rev-vdW-DF2 gives the Zr_Pt defect 1.0 Å beneath the Si-terminated (011) surface of PtSi (c > a > b cell setting) a Zr height above the topmost atoms of the clean surface of -0.31 Å, a deviation of the zirconium atom from the regular lattice position of 0.68 Å, a nearest Zr–Si separation of 2.60 Å, a nearest Zr–Pt separation of 2.84 Å, a Zr Bader charge of 1.40 e and a largest atomic displacement in the host lattice of 0.29 Å. rev-vdW-DF2 gives the Ru(10-10) slab with a single Zr-for-Ru substitution at 4.6 Å depth a Zr height above the topmost atoms of the clean surface of -4.56 Å, a deviation of the zirconium atom from the regular lattice position of 0.04 Å, a nearest Zr–Ru separation of 2.71 Å, a Zr Bader charge of 1.41 e and a largest atomic displacement in the host lattice of 0.10 Å.